crystal	system	theory	closest-contact distance between adsorbate H and surface Co atoms not bonded to each other [Å]	largest C-H bond length change upon adsorption [Å]
SiMe4 adsorbed on bare Co(0001)	coverage 1.19 per nm², intact	r²SCAN+rVV10	2.35	0.010